Relaxed structures from a DFT study of interstitial F near the interface of amorphous Al2O3 on amorphous InGaZn4O7

They can include metastable forms and reference structures, such as a clean host or a free molecule. Learned potentials proposed many of the starting structures, and made any amorphous part.

A periodic cell (Al52FGa11In11O155Zn44, charge +1), relaxed in r2SCAN:
274
Lattice="11 0 0 0 11 0 0 0 25.5228" pbc="T T T"
O 2.176 0.33 -0.001
Al 3.62 1.356 0.062
Zn 3.56 4.391 0.064
Zn 0.548 1.327 0.212
O 5.517 3.904 0.193
O 8.556 7.749 0.186
Al 10.679 4.572 0.365
Zn 2.239 6.982 0.417
Zn 5.087 8.641 0.413
Ga 6.641 0.499 0.533
Zn 10.509 7.904 0.452
O 6.997 9.729 0.603
In 7.556 5.811 0.689
O 3.209 8.853 0.813
Zn 8.616 2.304 1.432
O 6.011 7.194 1.447
O 2.987 5.594 1.453
O 3.949 1.879 1.718
O 10.418 1.55 1.837
O 6.874 1.366 2.136
O 7.752 3.976 2.078
O 0.882 7.597 2.09
In 7.746 8.445 2.137
O 10.846 4.459 2.156
In 5.696 3.187 2.288
Zn 4.462 6.506 2.389
Zn 1.348 5.686 2.586
O 8.695 6.591 2.574
Zn 2.363 8.897 2.649
Zn 10.72 10.883 2.79
O 9.546 9.35 2.957
O 1.673 10.679 3.043
Ga 3.054 0.946 3.064
Zn 0.333 2.758 3.173
O 4.864 4.864 3.332
Zn 10.484 7.665 3.512
In 8.947 4.802 3.639
O 3.805 7.903 3.617
O 6.963 9.584 3.665
O 2.157 2.421 3.819
O 4.413 10.967 3.815
Zn 6.324 0.607 3.856
O 5.468 2.491 4.401
O 1.951 5.456 4.446
Zn 5.26 8.963 4.432
Ga 8.663 10.01 4.608
O 10.197 3.35 4.714
In 3.424 3.834 4.675
O 10.294 0.158 4.784
Zn 5.738 5.749 4.827
O 0.941 8.373 4.818
O 9.957 6.301 5.03
Zn 2.614 7.286 5.055
Zn 1.044 10.326 5.195
O 7.563 5.002 5.27
O 7.685 0.435 5.359
O 6.365 7.382 5.541
Zn 4.336 0.544 5.691
In 0.377 4.816 5.738
O 8.928 8.637 5.818
Zn 9.441 1.579 5.886
Ga 8.136 6.852 5.89
O 4.654 4.657 6.096
O 2.478 0.25 6.153
In 6.457 3.243 6.168
O 5.08 9.763 6.207
O 1.844 3.586 6.641
In 10.78 7.956 6.563
O 3.287 7.731 6.799
Zn 6.675 10.77 6.908
Zn 1.536 1.649 6.976
O 5.441 1.452 7.056
O 8.214 2.474 7.128
Zn 5.369 8.132 7.205
O 0.581 6.169 7.407
O 0.795 9.523 7.408
Zn 2.856 9.604 7.377
O 10.723 1.488 7.562
O 8.716 6.832 7.711
Zn 4.681 5.094 7.977
O 6.243 4.013 8.224
Zn 2.381 6.772 8.164
O 6.805 9.586 8.427
Zn 9.713 2.86 8.502
Ga 1.984 3.823 8.503
O 5.596 6.746 8.503
Zn 4.242 1.189 8.559
Zn 0.064 10.846 8.591
Zn 6.987 2.292 8.725
O 2.549 2.093 8.837
Zn 7.293 5.619 8.793
Zn 10.226 5.714 8.866
O 3.857 10.307 8.911
O 3.106 5.132 9.11
In 8.392 8.443 9.139
O 8.786 4.46 9.295
O 0.392 4.008 9.383
O 9.523 10.127 9.649
O 2.285 7.804 9.73
O 5.723 1.346 9.913
Zn 5.698 10.191 10.024
O 8.571 2.033 10.067
O 10.323 7.174 10.161
O 1.139 10.976 10.243
Zn 5.548 7.291 10.348
O 7.529 7.046 10.423
Ga 8.506 0.328 10.722
In 2.842 9.611 10.663
In 2.136 1.692 10.937
Ga 0.988 7.313 10.882
Ga 8.396 3.701 11.008
Zn 3.509 5.073 11.18
O 4.751 8.832 11.209
Ga 5.402 2.435 11.343
O 3.701 3.135 11.313
Zn 0.359 4.38 11.332
Zn 10.763 9.97 11.346
O 7.151 10.334 11.338
O 6.604 3.852 11.398
O 3.447 0.298 11.825
O 9.565 4.923 11.815
Zn 8.948 6.918 11.777
O 1.631 5.825 11.877
O 4.971 6.161 11.876
O 1.161 8.789 11.975
O 0.668 2.635 12.133
O 9.658 0.324 12.167
O 9.394 8.594 12.7
Zn 6.397 5.271 12.789
Zn 4.82 7.88 12.942
Ga 10.162 1.846 13.026
O 8.525 2.737 13.003
Zn 7.796 9.647 13.021
O 5.607 1.646 13.139
Al 4.066 0.56 13.418
O 3.515 4.9 13.521
Al 2.046 6.215 13.636
O 7.972 6.166 13.628
Zn 0.058 8.609 13.66
Zn 9.306 4.821 13.765
O 3.076 7.628 13.817
Ga 7.125 2.36 14.15
Zn 4.416 3.216 14.07
O 6.403 8.378 14.102
O 3.123 1.786 14.178
Zn 1.437 2.68 14.176
O 0.472 6.793 14.305
O 0.102 1.232 14.42
O 6.255 4.054 14.406
O 4.24 10.054 14.384
O 10.659 3.825 14.49
O 2.362 4.58 14.459
O 7.218 10.742 14.596
O 1.269 9.688 14.812
Al 2.873 8.951 14.949
Al 7.612 7.314 14.957
Al 5.829 9.804 15.259
Al 0.337 10.993 15.569
O 7.811 1.925 15.826
O 9.158 7.756 15.836
Al 8.125 0.212 16.02
Al 0.001 6.83 16.014
O 9.681 10.399 15.965
Al 5.913 4.834 16.072
O 4.252 5.636 16.082
O 4.539 3.187 16.153
Al 10.793 3.843 16.211
O 6.72 6.457 16.188
Al 3.041 4.291 16.331
O 1.514 3.256 16.36
F 1.618 6.034 16.43
O 5.34 0.168 16.591
O 3.161 8.367 16.58
O 10.103 5.452 16.658
O 6.494 8.961 16.705
O 7.396 4.22 17.024
Al 9.714 8.98 17.016
O 0.856 0.551 17.074
O 0.329 8.252 17.09
Al 4.834 1.766 17.171
O 9.848 2.925 17.312
Al 3.537 6.468 17.526
Al 1.584 1.973 17.624
Al 7.955 2.57 17.569
Al 8.604 5.35 17.639
O 7.747 0.071 17.769
Al 6.433 7.482 17.794
Al 1.927 8.653 17.849
O 3.271 1.527 17.982
Al 6.109 10.273 18.015
O 3.088 4.704 18.056
O 6.155 2.383 18.223
O 5.068 6.53 18.46
O 7.803 6.63 18.558
O 2.461 7.231 18.69
O 9.452 9.445 18.703
O 2.225 10.048 18.851
O 1.082 2.926 19.014
O 8.764 1.934 19.148
O 5.927 8.824 19.063
Al 10.186 3.085 19.182
O 9.172 4.595 19.187
Al 8.943 0.17 19.284
Al 3.348 0.336 19.299
O 5.116 0.17 19.358
Al 2.511 4.175 19.627
Al 5.758 3.105 19.765
O 6.464 4.704 20.094
O 1.113 5.321 20.104
Al 5.193 5.93 20.122
Al 9.989 8.523 20.098
O 3.963 3.084 20.165
Al 8.162 5.652 20.212
O 0.717 8.424 20.163
O 10.676 0.276 20.281
Al 1.998 6.984 20.379
Al 1.181 10.153 20.449
O 9.31 7.02 20.503
Al 5.025 8.647 20.591
O 7.76 10.794 20.586
O 3.571 5.569 20.674
O 2.455 0.414 20.822
Al 6.123 0.348 20.922
O 10.502 3.049 21.011
O 3.3 8.344 21.015
O 5.955 2.08 21.189
O 5.858 7.169 21.205
Al 0.528 4.402 21.464
Al 10.745 1.439 21.71
O 9.535 9.204 21.683
O 5.293 9.981 21.683
Al 4.315 2.615 21.895
O 2.152 3.793 22.042
O 8.358 5.571 22.069
O 1.824 6.654 22.177
Al 9.028 7.313 22.235
Al 8.406 10.481 22.266
O 0.948 10.08 22.386
Al 3.276 5.338 22.543
Al 2.355 0.318 22.615
O 9.232 1.126 22.553
O 3.98 1.134 22.792
O 4.712 4.085 22.844
Al 2.971 8.073 22.791
O 6.832 0.322 23.007
O 1.079 1.621 22.957
O 10.763 4.846 23.005
O 7.623 7.969 23.021
Al 5.972 7.229 23.112
O 4.21 6.828 23.182
O 10.434 7.51 23.319
O 7.543 3.385 23.418
Al 8.94 4.591 23.378
Al 10.617 9.326 23.412
Al 5.065 10.554 23.419
O 3.254 9.846 23.519
Al 7.892 1.666 23.57
Al 0.814 6.364 23.7
Al 1.648 3.265 23.788
O 8.963 9.956 23.935
Al 6.037 4.228 24.03
O 2.272 5.086 24.11
O 5.744 8.868 24.123
O 6.541 5.889 24.227
O 1.938 7.867 24.268
Al 7.697 8.895 24.586
O 3.038 2.738 24.756
Al 2.121 9.576 25.048
O 5.046 0.413 25.108
O 0.399 3.158 25.12
O 0.297 9.551 25.122
O 9.064 4.721 25.16
O 8.008 1.476 25.294
O 0.335 6.142 25.459

A periodic cell (Al52FGa11In11O155Zn44, charge +1), relaxed in r2SCAN:
274
Lattice="11 0 0 0 11 0 0 0 25.5228" pbc="T T T"
O 2.174 0.309 0.024
Al 3.616 1.34 0.067
Zn 3.557 4.371 0.06
Zn 0.546 1.308 0.223
O 5.507 3.868 0.181
O 8.568 7.753 0.186
Al 10.681 4.56 0.356
Zn 2.258 6.954 0.387
Zn 10.522 7.895 0.447
Zn 5.093 8.638 0.398
Ga 6.647 0.497 0.517
O 7.007 9.728 0.592
In 7.571 5.816 0.675
O 3.211 8.833 0.803
Zn 8.621 2.304 1.429
O 6.021 7.196 1.44
O 2.994 5.584 1.453
O 3.95 1.872 1.721
O 10.421 1.549 1.853
O 6.875 1.364 2.127
O 7.761 3.979 2.075
O 0.876 7.597 2.092
In 7.752 8.451 2.134
O 10.848 4.459 2.15
In 5.704 3.186 2.276
Zn 4.468 6.511 2.379
Zn 1.347 5.692 2.578
O 8.705 6.6 2.577
Zn 2.366 8.889 2.636
Zn 10.725 10.89 2.812
O 9.546 9.361 2.974
Ga 3.056 0.944 3.066
O 1.679 10.671 3.062
Zn 0.337 2.769 3.176
O 4.89 4.871 3.323
Zn 10.487 7.673 3.521
In 8.95 4.813 3.642
O 3.811 7.902 3.618
O 6.962 9.578 3.674
Zn 6.332 0.6 3.841
O 2.161 2.421 3.827
O 4.418 10.968 3.818
O 5.463 2.491 4.407
O 1.957 5.458 4.443
Zn 5.252 8.975 4.445
In 3.442 3.845 4.647
Ga 8.665 10.015 4.619
O 10.209 3.366 4.723
O 10.305 0.164 4.811
Zn 5.754 5.769 4.823
O 0.949 8.381 4.831
O 9.957 6.315 5.046
Zn 2.622 7.289 5.061
Zn 1.07 10.334 5.197
O 7.57 5.012 5.277
O 7.682 0.443 5.36
O 6.377 7.393 5.573
Zn 4.357 0.59 5.68
In 0.386 4.837 5.745
O 8.936 8.653 5.835
Zn 9.445 1.583 5.904
Ga 8.15 6.866 5.919
O 4.655 4.674 6.078
O 2.497 0.286 6.16
In 6.467 3.256 6.168
O 5.057 9.782 6.221
In 10.79 7.99 6.581
O 1.845 3.591 6.663
O 3.308 7.728 6.803
Zn 1.518 1.672 6.941
Zn 6.67 10.789 6.914
O 5.446 1.472 7.072
O 8.22 2.481 7.139
Zn 5.406 8.156 7.234
Zn 2.919 9.623 7.349
O 0.592 6.196 7.411
O 0.842 9.534 7.432
O 10.74 1.504 7.593
O 8.722 6.87 7.748
Zn 4.69 5.138 7.942
O 6.248 4.046 8.209
Zn 2.369 6.818 8.176
O 6.798 9.588 8.421
Zn 9.712 2.882 8.515
Ga 1.968 3.835 8.515
O 5.594 6.766 8.543
Zn 4.236 1.212 8.565
Zn 0.104 10.857 8.618
Zn 6.981 2.336 8.748
Zn 7.295 5.643 8.819
Zn 10.225 5.749 8.876
O 3.874 10.327 8.917
O 2.605 2.167 8.972
O 3.118 5.139 9.091
In 8.389 8.487 9.201
O 8.79 4.485 9.309
O 0.382 4.052 9.382
O 9.556 10.159 9.671
O 2.349 7.779 9.789
O 5.701 1.393 9.935
Zn 5.704 10.223 10.031
O 8.556 2.061 10.076
O 10.361 7.178 10.198
O 1.169 0.007 10.274
Zn 5.548 7.314 10.387
O 7.53 7.06 10.462
In 2.853 9.645 10.666
Ga 8.537 0.363 10.751
Ga 1.021 7.329 10.925
In 2.155 1.725 11.025
Ga 8.419 3.727 11.029
Zn 3.509 5.155 11.056
O 4.757 8.863 11.229
Zn 0.359 4.412 11.338
O 7.205 10.287 11.291
Ga 5.445 2.448 11.395
O 6.617 3.893 11.359
Zn 10.788 10.059 11.409
O 3.773 3.268 11.643
O 3.489 0.339 11.834
O 9.577 4.95 11.847
Zn 8.975 6.926 11.803
O 1.689 5.809 11.903
O 4.903 6.162 11.922
O 1.181 8.825 11.986
O 0.677 2.682 12.116
O 9.665 0.425 12.202
Zn 6.418 5.318 12.732
O 9.415 8.626 12.69
O 8.493 2.807 13.048
Zn 4.77 7.896 12.951
Zn 7.793 9.64 13.02
O 5.681 1.568 13.103
Ga 10.178 1.958 13.113
Al 4.116 0.577 13.443
O 7.953 6.177 13.625
Zn 0.074 8.634 13.65
Al 1.995 6.139 13.686
Zn 4.163 3.462 13.764
Zn 9.277 4.805 13.82
O 3.046 7.548 13.823
Ga 7.034 2.423 14.141
O 6.34 8.334 14.104
O 3.209 1.819 14.197
Zn 1.505 2.714 14.222
O 0.243 1.176 14.324
O 6.062 4.083 14.295
O 2.619 4.609 14.343
O 0.427 6.776 14.301
O 10.696 3.761 14.419
O 4.201 10.018 14.374
O 7.205 10.653 14.604
O 1.26 9.645 14.837
Al 2.849 8.889 14.943
Al 7.541 7.298 14.96
Al 5.784 9.775 15.256
Al 0.366 0.006 15.548
O 7.784 1.918 15.783
O 9.059 7.902 15.785
Al 10.669 6.875 15.909
O 9.696 10.471 15.937
Al 8.105 0.213 15.981
Al 5.818 4.764 16.04
O 4.251 5.706 16.044
O 4.601 3.237 16.193
Al 10.862 4.009 16.154
Al 3.07 4.281 16.21
O 9.644 5.456 16.246
O 6.792 6.37 16.244
O 1.571 3.193 16.277
O 1.085 5.692 16.406
O 5.336 0.164 16.56
O 3.081 8.261 16.566
O 6.335 8.888 16.702
O 7.251 4.131 16.99
Al 9.689 9.069 17.003
O 0.86 0.52 17.075
Al 4.852 1.775 17.148
O 0.231 8.195 17.056
O 9.918 3.004 17.215
Al 7.982 2.582 17.518
Al 8.367 5.383 17.482
Al 3.576 6.471 17.527
Al 1.596 1.964 17.559
O 7.742 10.959 17.718
F 0.637 5.426 17.799
Al 6.404 7.485 17.836
Al 1.84 8.582 17.832
O 3.278 1.5 17.941
O 3.086 4.72 17.963
Al 6.077 10.247 17.992
O 6.189 2.286 18.248
O 5.059 6.53 18.495
O 7.766 6.638 18.58
O 2.43 7.178 18.668
O 9.465 9.439 18.706
O 2.196 9.992 18.809
O 8.837 1.894 19.014
O 1.115 2.917 18.961
O 9.112 4.581 19.027
Al 10.211 3.112 19.068
O 5.963 8.819 19.093
Al 3.314 0.29 19.238
O 5.077 0.117 19.333
Al 8.946 0.147 19.254
Al 2.514 4.157 19.529
Al 5.755 3.081 19.741
O 3.954 3.097 20.116
O 6.469 4.676 20.076
O 1.141 5.278 20.123
Al 5.207 5.906 20.148
O 0.72 8.389 20.139
Al 9.993 8.484 20.078
Al 8.192 5.615 20.151
O 10.669 0.248 20.272
Al 2.023 6.952 20.376
Al 1.17 10.123 20.423
O 9.35 6.966 20.48
Al 5.033 8.632 20.598
O 7.752 10.828 20.561
O 3.572 5.566 20.668
O 2.447 0.381 20.781
Al 6.093 0.337 20.872
O 10.496 3.042 20.929
O 3.305 8.325 21.003
O 5.91 2.058 21.172
O 5.86 7.155 21.222
Al 0.555 4.339 21.458
O 9.503 9.172 21.649
Al 10.728 1.438 21.662
O 5.299 9.976 21.678
Al 4.258 2.619 21.863
O 8.368 5.531 22.033
O 2.183 3.743 22.059
O 1.831 6.635 22.173
Al 9.024 7.279 22.207
Al 8.402 10.482 22.236
O 0.953 10.035 22.361
O 9.226 1.129 22.526
Al 3.28 5.323 22.541
Al 2.344 0.297 22.577
O 3.953 1.129 22.771
O 4.711 4.074 22.829
Al 2.97 8.063 22.782
O 1.058 1.599 22.924
O 6.837 0.309 23.019
O 10.778 4.793 22.993
O 7.634 7.92 23.034
Al 5.973 7.211 23.119
O 4.208 6.818 23.189
O 10.434 7.482 23.291
O 7.543 3.367 23.413
Al 8.942 4.568 23.358
Al 10.617 9.3 23.389
Al 5.067 10.558 23.405
O 3.252 9.838 23.511
Al 7.897 1.651 23.566
Al 0.813 6.343 23.686
Al 1.64 3.238 23.789
O 8.968 9.944 23.902
Al 6.034 4.203 24.02
O 2.271 5.071 24.11
O 5.753 8.861 24.112
O 6.535 5.865 24.232
O 1.933 7.855 24.258
Al 7.706 8.887 24.57
O 3.023 2.717 24.762
Al 2.12 9.563 25.038
O 5.045 0.408 25.101
O 0.393 3.135 25.123
O 9.069 4.717 25.142
O 0.296 9.539 25.102
O 8.026 1.468 25.291
O 0.339 6.13 25.45

A periodic cell (Al52FGa11In11O155Zn44, net moment 1 μB), relaxed in r2SCAN:
274
Lattice="11 0 0 0 11 0 0 0 25.5228" pbc="T T T"
O 2.175 0.314 0.001
Zn 3.57 4.388 0.042
Al 3.619 1.347 0.051
Zn 0.553 1.324 0.209
O 5.517 3.882 0.172
O 8.566 7.757 0.177
Al 10.679 4.579 0.342
Zn 2.27 6.944 0.343
Zn 10.525 7.898 0.432
Zn 5.092 8.635 0.37
Ga 6.653 0.502 0.508
O 7.014 9.732 0.582
In 7.567 5.823 0.652
O 3.209 8.83 0.785
Zn 8.625 2.307 1.428
O 2.999 5.597 1.443
O 6.018 7.2 1.435
O 3.957 1.867 1.711
O 10.428 1.552 1.849
O 6.882 1.365 2.122
O 7.763 3.99 2.062
O 10.85 4.474 2.137
O 0.867 7.598 2.089
In 7.751 8.461 2.127
In 5.704 3.191 2.275
Zn 4.469 6.515 2.384
Zn 1.356 5.702 2.573
O 8.708 6.611 2.58
Zn 2.357 8.888 2.616
Zn 10.72 10.898 2.824
O 9.539 9.366 2.989
Ga 3.054 0.946 3.057
O 1.677 10.672 3.053
Zn 0.34 2.783 3.167
O 4.872 4.872 3.334
Zn 10.478 7.668 3.516
In 8.947 4.818 3.638
O 3.797 7.906 3.619
O 6.959 9.582 3.678
O 2.167 2.43 3.811
O 4.417 10.979 3.82
Zn 6.333 0.617 3.851
O 5.508 2.5 4.394
O 1.949 5.457 4.447
Zn 5.252 8.967 4.439
Ga 8.656 10.004 4.64
O 10.206 3.369 4.709
In 3.43 3.843 4.675
O 10.291 0.16 4.824
Zn 5.746 5.745 4.842
O 0.932 8.371 4.835
O 9.95 6.31 5.057
Zn 2.612 7.293 5.069
Zn 1.046 10.321 5.215
O 7.569 5 5.279
O 7.679 0.438 5.386
O 6.366 7.378 5.576
Zn 4.324 0.562 5.686
In 0.379 4.823 5.756
Zn 9.45 1.571 5.947
Ga 8.137 6.842 5.934
O 8.917 8.641 5.867
O 4.665 4.641 6.108
O 2.47 0.267 6.161
In 6.477 3.233 6.189
O 5.037 9.759 6.212
In 10.78 7.955 6.59
O 1.837 3.588 6.67
O 3.281 7.71 6.826
Zn 6.637 10.784 6.917
O 5.423 1.463 7.049
Zn 1.54 1.653 7.021
O 8.241 2.497 7.177
Zn 5.372 8.138 7.238
O 0.58 6.169 7.435
O 0.819 9.514 7.426
Zn 2.886 9.609 7.365
O 10.73 1.492 7.615
O 8.72 6.819 7.761
Zn 4.699 5.107 7.987
O 6.279 4.037 8.232
Zn 2.366 6.787 8.219
O 6.737 9.58 8.418
Ga 1.987 3.835 8.534
O 5.609 6.747 8.536
Zn 4.257 1.191 8.58
Zn 9.748 2.87 8.602
Zn 0.078 10.828 8.62
Zn 7.036 2.351 8.809
O 2.572 2.111 8.882
Zn 7.319 5.593 8.894
Zn 10.258 5.722 8.942
O 3.848 10.309 8.92
O 3.132 5.122 9.129
In 8.317 8.457 9.144
O 0.412 4.021 9.44
O 8.823 4.465 9.462
O 9.513 10.092 9.627
O 2.328 7.722 9.838
O 5.724 1.385 9.929
O 8.595 2.02 10.115
Zn 5.664 10.202 10.063
O 10.42 7.103 10.289
O 1.132 10.957 10.268
O 7.521 7.039 10.441
Zn 5.512 7.257 10.392
Ga 8.534 0.304 10.744
In 2.817 9.597 10.673
In 2.142 1.687 10.964
Ga 1.077 7.241 11.066
Ga 8.449 3.656 11.195
Zn 3.459 5.102 11.228
O 4.735 8.818 11.216
O 7.173 10.284 11.306
Ga 5.409 2.462 11.378
O 6.625 3.869 11.383
Zn 0.38 4.418 11.426
Zn 10.738 9.858 11.353
O 3.707 3.178 11.471
O 3.508 0.311 11.756
Zn 8.963 6.915 11.776
O 4.936 6.124 11.938
O 9.6 4.929 12.013
O 1.189 8.792 12.041
O 0.656 2.625 12.092
O 1.703 5.76 12.055
O 9.707 0.28 12.162
O 9.406 8.624 12.637
Zn 6.471 5.311 12.767
Ga 10.19 1.813 12.986
O 8.527 2.633 12.953
Zn 4.722 7.851 12.957
Zn 7.761 9.585 13.026
O 5.61 1.626 13.135
Al 4.065 0.557 13.381
O 7.972 6.278 13.606
Zn 10.998 8.572 13.732
O 3.012 7.583 13.838
Zn 4.32 3.258 14
Zn 9.645 5.348 14.002
Al 2.027 6.108 14.032
O 3.074 1.726 14.141
Ga 7.122 2.383 14.131
O 6.28 8.356 14.078
Zn 1.5 2.81 14.173
O 2.787 4.455 14.186
O 6.213 4.051 14.3
O 0.274 6.729 14.32
O 4.184 10.05 14.326
O 0.15 1.357 14.416
O 10.909 3.985 14.467
O 7.204 10.65 14.593
O 1.225 9.704 14.775
Al 2.826 8.962 14.916
Al 7.5 7.37 14.958
Al 5.742 9.805 15.234
Al 0.384 0.07 15.526
O 7.805 1.876 15.782
O 8.804 8.116 15.823
O 1.996 6.063 15.929
Al 8.127 0.164 15.982
Al 5.903 4.747 16.007
O 4.412 5.697 15.983
O 9.759 10.52 15.978
O 4.598 3.217 16.098
Al 3.042 4.421 16.126
O 9.68 5.541 16.081
O 1.599 3.243 16.247
O 6.875 6.35 16.242
Al 0.293 6.564 16.202
Al 10.877 3.972 16.26
O 5.334 0.203 16.526
O 3.137 8.465 16.564
O 6.156 8.881 16.684
Al 9.731 9.017 16.942
O 0.998 0.54 17.017
O 7.31 4.123 16.951
O 0.292 8.154 17.045
Al 4.867 1.803 17.119
O 9.884 2.935 17.184
Al 8.353 5.476 17.353
Al 3.492 6.509 17.355
Al 1.665 2.006 17.519
Al 8.003 2.582 17.503
F 0.411 5.231 17.503
O 7.718 10.925 17.712
Al 6.378 7.504 17.809
Al 1.891 8.666 17.819
O 3.14 4.726 17.913
O 3.32 1.549 17.955
Al 6.04 10.24 17.956
O 6.186 2.32 18.226
O 4.987 6.604 18.429
O 7.741 6.645 18.556
O 2.398 7.199 18.597
O 9.531 9.453 18.662
O 2.191 10.043 18.84
O 1.114 2.929 18.915
O 8.837 1.885 19.013
Al 10.207 3.128 19.043
O 9.108 4.593 18.952
O 6.018 8.842 19.102
Al 8.94 0.131 19.215
Al 3.315 0.341 19.249
O 5.071 0.118 19.313
Al 2.511 4.19 19.447
Al 5.732 3.107 19.719
O 6.444 4.704 20.029
Al 10.014 8.498 20.048
O 3.934 3.119 20.104
O 1.159 5.285 20.087
Al 8.192 5.626 20.077
Al 5.187 5.947 20.06
O 0.738 8.404 20.158
O 10.682 0.256 20.277
Al 2.037 6.958 20.322
O 9.35 6.982 20.436
Al 1.178 10.143 20.434
O 3.575 5.595 20.638
Al 5.051 8.653 20.574
O 7.762 10.839 20.551
Al 6.098 0.35 20.828
O 2.454 0.417 20.799
O 10.511 3.059 20.904
O 3.318 8.345 20.973
O 5.889 2.067 21.145
O 5.854 7.162 21.19
Al 0.584 4.351 21.424
Al 10.73 1.458 21.645
O 9.509 9.179 21.629
O 5.309 10 21.663
Al 4.235 2.638 21.846
O 8.382 5.532 21.988
O 2.199 3.75 22.063
O 1.84 6.644 22.142
Al 9.026 7.284 22.163
Al 8.412 10.498 22.217
O 0.963 10.048 22.372
O 9.235 1.145 22.521
Al 3.29 5.342 22.507
Al 2.345 0.32 22.587
Al 2.973 8.077 22.745
O 3.953 1.156 22.788
O 4.713 4.085 22.819
O 1.052 1.619 22.925
O 6.847 0.322 23.021
O 10.798 4.795 22.968
O 7.642 7.915 23.012
Al 5.977 7.215 23.079
O 4.211 6.836 23.169
Al 8.954 4.582 23.323
O 10.432 7.482 23.264
O 7.551 3.379 23.4
Al 10.617 9.299 23.37
Al 5.078 10.579 23.387
O 3.266 9.848 23.498
Al 7.905 1.662 23.56
Al 0.819 6.355 23.653
Al 1.637 3.262 23.78
O 8.971 9.945 23.885
Al 6.038 4.212 24
O 2.283 5.096 24.098
O 5.768 8.869 24.095
O 6.532 5.875 24.212
O 1.936 7.867 24.228
Al 7.707 8.887 24.547
O 3.009 2.734 24.774
Al 2.122 9.565 25.014
O 5.051 0.415 25.096
O 0.389 3.152 25.118
O 9.074 4.74 25.114
O 0.295 9.535 25.091
O 8.033 1.48 25.288
O 0.346 6.144 25.428
